DFT results

crystal, symmetry, method, result
stannite copper cadmium germanium selenide, "I-42m, no. 121", r²SCAN, bulk modulus 64 GPa
Ti2Nb2V3Zn5, P-6m2, r²SCAN, formation energy -0.16 eV per atom